Calculated properties

Formula; Symmetry; Case; Theory; Result
Bi2 Ge2 O5; P-3m1; -; rev-vdW-DF2; formation energy from the elements -1.0 eV atom⁻¹
Ge1 O8 Zr3; C222; keeping the HfZr3O8 lattice; HSEsol; calculated E_gap 4.8 eV